We ran r²SCAN+rVV10 on the reaction AsH3(g) → AsH2* + H* (dissociative adsorption) at the two atoms of one dimer (bare Ge and bare Ge) on clean Ge(001)-2×1, strained by −1.5% in its plane (2.48 nm² cell) and found that its d(As–Ge) at the TS (bond formed) is 2.47 angstrom, its d(H–Ge) at the TS (bond formed) is 2.00 angstrom, its TS bond length of the As–H bond that is cleaved is 1.70 angstrom and its lower bound on the imaginary frequency of the transition state is 849 cm^-1.